formula, case, theory, remark, result
glassy InGaZnO4, "O atom (of a hydroxyl; neighbours Ga at 1.93 Å (which has 3 O), In at 2.62 Å (6 O); H at 0.992 Å; 0.99 Å from the defect) at interstitial H (charge -1; as a hydroxyl; nearest metals Ga at 2.2 Å, Zn at 2.3 Å, Ga at 2.7 Å, Ga at 2.7 Å and In at 3.0 Å)", HSE06 ΔSCF on r2SCAN geometries, "a learned potential made the glass; metals trap two of the electrons, and in HSE06 such forms are almost never as stable as charge +1; without the cell's charged background, about 0.2 eV higher per unit of positive charge", O 1s binding energy relative to the average for oxygen in the defect-free film 0.75 eV
seventh transition state in the aqueous cleavage of the Si-N bond of Si(NH2)2(OH)-NHSiH3 (a cluster model of silicon nitride) by water (helped by H3PO4), "3 further explicit waters, etchant at 1 mol/L, associative path; at this point: H transfer", B3LYP-D4/C-PCM, -, interatomic distance r(Si-N) for the bond to the departing group 1.948 Å; magnitude of the imaginary vibrational frequency 962 cm⁻¹
the fourth transition state in the aqueous cleavage of the Si-N bond of Si(NHSiH3)2F-NHSiH3 (a cluster model of silicon nitride) by water (helped by H2SO4), "3 further explicit waters, etchant at 1 mol/L, its parts already together, associative path; at this point: 2 H transfers", ωB97M-V/SMD//B3LYP-D4, -, WBI of the Si–N bond to the leaving group 0.45; IAO charge on the central Si atom 1.76 e; intrinsic atomic orbital (IAO) charge of the departing nitrogen -0.92 e
gaseous Ir(NMe2), name: (dimethylamido)iridium, ωB97M-V without VV10//ωB97X-D3(BJ), -, dipole moment μ 0.81 D
Hf_W-V_Se defect pair in a free-standing 2H-WSe2 monolayer, -, rev-vdW-DF2, such values missed their lab check, (+1/0) charge transition level above the VBM -0.28 eV; (+1/0) charge transition level below the CBM 1.88 eV; (+1/0) charge transition level relative to the vacuum level -5.59 eV; (0/-1) charge transition level above the VBM 0.48 eV; (0/-1) charge transition level below the CBM 1.12 eV; (0/-1) charge transition level relative to the vacuum level -4.83 eV
Ru(0001) surface with a 1/4 ML p(2×2) oxygen adlayer in hcp hollow sites, "F atom (in a molecule with no bond to the surface; bonded to Cl; F-Cl 1.70 Å) of intact adsorbed ClF3, coverage 0.99 per nm²", r2SCAN ΔSCF on r2SCAN+rVV10 geometries, "not checked against measurements; partly dissociated, with a bond stretched by over 18%; at best metastable, as a reacted form is lower; a charge-transfer final state, so the main line may lie higher", "F 1s XPS chemical shift from F in the 1.61 Å F–Cl bond of gas-phase ClF3 (work function of the adsorbate-free surface added) -6.53 eV; final-state (screening) part of the F 1s shift (relative to F bonded to Cl in gaseous ClF3, 1.61 Å from its heavy neighbour, after adding the adsorbate-free surface's work function) -4.77 eV"
bare RuAl (110) substrate, "reacted O3 (split into 3 × O (on Al and Ru)), coverage 1.00 per nm²", r2SCAN on r2SCAN+rVV10 geometries, other products may be lower, Φ_(surface+adsorbate) 5.12 eV
H2O adsorbed on the clean m-ZrO2(-111) surface, "coverage 0.75 per nm², intact", HSE06-D3//r2SCAN+rVV10, "at best metastable, as a reacted form is lower in r2SCAN+rVV10", adsorption energy (negative if bound) -1.27 eV
Y-doped wurtzite Al0.75Sc0.25N with Y on 8.33% of cation sites, "(0001) film at +3% biaxial strain, one quasi-random Al32Sc12Y4N48 cell, uniform polarization reversal through the layered hexagonal structure", r2SCAN+rVV10, not checked against measurements, "polarisation switching barrier 111.1 meV per formula unit; energy of the switched state relative to the initial state, with the dopant sites unchanged 12.9 meV per formula unit"
gas-phase reaction IrO2 → IrO + O, -, optB88-vdW//PBE0-D3(BJ), not checked against measurements; spin-orbit coupling is treated only roughly, ΔrH(298 K) 601.7 kJ mol⁻¹
amorphous In-Ga-Zn oxide (In:Ga:Zn = 4:1:1), "O atom (bonded to 3 In; 3.76 Å from the defect) at an O vacancy holding one H (charge -1; as H on metal; the missing O was bonded to 3 In and 1 Zn; nearest metals Ga at 1.7 Å, In at 1.7 Å, In at 2.5 Å, In at 2.9 Å and Zn at 3.2 Å)", LAK on r2SCAN geometries, "such values missed their lab check; a learned potential made the glass; metals trap two of the electrons, and in HSE06 such forms are almost never as stable as charge +1", ¹⁷O C_Q 5.46 MHz
"vacant O site with NH introduced, located close to where amorphous SiO2 meets amorphous InGaZnO4 in model 2", 2.3 Å into the amorphous InGaZnO4 from interface 1, r²SCAN, one site in one model; the passivant doesn't stay bonded at the defect; includes a wider rearrangement of the stack; not checked against measurements, "E_bind (>0 = bound) relative to free NH•, charge +1 before and after 4.22 eV"
gas-phase dissociative electron attachment e⁻ + HfCl3(OEt) → HfCl3⁻ + OEt, -, B2GP-PLYP-D3(BJ)//ωB97X-D3(BJ), not checked against measurements; a structure keeps a stray imaginary mode, minimum energy thermochemically required for the reaction at 0 K 4.17 eV
2H-MoS2 (P63/mmc) with a substitutional P_S density of 7.7×10²⁰ cm⁻³ (2.08% of the S sublattice), "bulk layered crystal, periodic array of neutral dopants, at the undoped r2SCAN+rVV10 lattice", r2SCAN on r2SCAN+rVV10 geometries, the same calculation in HSE06 missed its lab check, spin-orbit correction to the optical mass of the rigid-band host at equal hole concentration 0.0 %
"Si(100)-(2×1) with two H atoms per dimer, one at each end", "Hf atom (in HfI3; bonded to 3 I, and to Si of the surface) of the adsorbed product of the step Si-H* + HfI4 → Si-HfI3* + HI, coverage 0.85 per nm²", r2SCAN ΔSCF on r2SCAN+rVV10 geometries, not checked against measurements; the product may have lower forms; less sure for a transition metal in a compound, initial-state contribution to the Hf 4f7/2 core-level shift relative to Hf bonded to 4 I in gas-phase HfI4 -0.31 eV
gaseous SnCl2(NMe2)⁺, "singlet, cation of: dichloro(dimethylamido)tin", ωB97X-D3(BJ), -, Hirshfeld atomic charge of Sn 0.84 e; net charge on each Cl atom from Hirshfeld population analysis -0.01 e; partial charge of the N(CH₃)₂ ligand by Hirshfeld partitioning 0.16 e